DFT results

DFT-PBEsol predicts that ordered SnGe0.5Si1.5N4 in Pm (-3% isotropic strain within the (001) plane) has a first-shell Ge bond distance (max.) of 1.843 Å and a strain along the (001) plane normal of 2.284 %.